Simulation summary

At the r2SCAN meta-GGA level, Sc4MgIr2Zn in R-3m shows a shear modulus G of 40.1 GPa, a Young's modulus (Y) of 108 GPa, a Poisson ratio (ν) of 0.35, a crystallographic density D_x of 7.57 g/cm³, an inverse volume compressibility of 117 GPa and a universal elastic anisotropy (A_U) of 0.23. According to r2SCAN meta-GGA, orthorhombic Ca₃Ni₄As₄ in No. 71 has a shear modulus G of 45.1 GPa, a Young's modulus (Y) of 116 GPa, a Poisson ratio (ν) of 0.29, a crystallographic density D_x of 5.59 g/cm³, an inverse volume compressibility of 88.3 GPa and a universal elastic anisotropy (A_U) of 0.31.